Simulation summary

Within r2SCAN+U, CuHg2NiF8 (space group P-1) is found to have a mean Bader basin volume (Cu) of 10.8 Å³, a mean Bader basin volume (Hg) of 17.3 Å³, a mean Bader basin volume (Ni) of 9.0 Å³ and a mean Bader basin volume (F) of 12.9 Å³. Within r2SCAN meta-GGA, TiPt12Sn3 (space group P4/mmm) is found to have a mean Bader basin volume (Ti) of 8.8 Å³, a mean Bader basin volume (Pt) of 17.2 Å³ and a mean Bader basin volume (Sn) of 13.6 Å³. Within r2SCAN+U, CuCd(SeO3)2 (space group P21/c) is found to have a mean Bader basin volume (Cu) of 10.9 Å³, a mean Bader basin volume (Cd) of 15.2 Å³, a mean Bader basin volume (Se) of 15.5 Å³ and a mean Bader basin volume (O) of 14.3 Å³. Within r2SCAN meta-GGA, Gd2Pt (space group Pnma) is found to have a mean Bader basin volume (Gd) of 20.4 Å³ and a mean Bader basin volume (Pt) of 36.3 Å³. Ni3Pt4Zn2 (space group C2/m) was studied in r2SCAN meta-GGA, where its mean Bader basin volume (Ni) equals 10.6 Å³, its mean Bader basin volume (Pt) equals 17.1 Å³ and its mean Bader basin volume (Zn) equals 10.0 Å³. SrLaZn2 (space group P4/mmm) was studied in r2SCAN meta-GGA, where its mean Bader basin volume (Sr) equals 20.7 Å³, its mean Bader basin volume (La) equals 27.1 Å³ and its mean Bader basin volume (Zn) equals 31.4 Å³. Within r2SCAN meta-GGA, La5Ir19P12 (space group P-62m) is found to have a mean Bader basin volume (La) of 18.1 Å³, a mean Bader basin volume (Ir) of 17.2 Å³ and a mean Bader basin volume (P) of 12.7 Å³. Ba3AuO (space group C2/m) was studied in r2SCAN+rVV10, where its mean Bader basin volume (Ba) equals 34.8 Å³, its mean Bader basin volume (Au) equals 52.9 Å³ and its mean Bader basin volume (O) equals 20.0 Å³. Ba2GaGeP (space group P21/m) was studied in r2SCAN+rVV10, where its mean Bader basin volume (Ba) equals 30.4 Å³, its mean Bader basin volume (Ga) equals 23.1 Å³, its mean Bader basin volume (Ge) equals 41.8 Å³ and its mean Bader basin volume (P) equals 34.3 Å³. CaLaAgSi3 (space group Fmmm) was studied in r2SCAN meta-GGA, where its mean Bader basin volume (Ca) equals 14.4 Å³, its mean Bader basin volume (La) equals 23.0 Å³, its mean Bader basin volume (Ag) equals 24.1 Å³ and its mean Bader basin volume (Si) equals 23.8 Å³. Within r2SCAN meta-GGA, ZnGa2S4 (space group P-42m) is found to have a mean Bader basin volume (Zn) of 13.1 Å³, a mean Bader basin volume (Ga) of 12.5 Å³ and a mean Bader basin volume (S) of 26.8 Å³. Within r2SCAN meta-GGA, SrCaLa2Ni (space group P4/mmm) is found to have a mean Bader basin volume (Sr) of 32.9 Å³, a mean Bader basin volume (Ca) of 19.9 Å³, a mean Bader basin volume (La) of 46.7 Å³ and a mean Bader basin volume (Ni) of 37.5 Å³.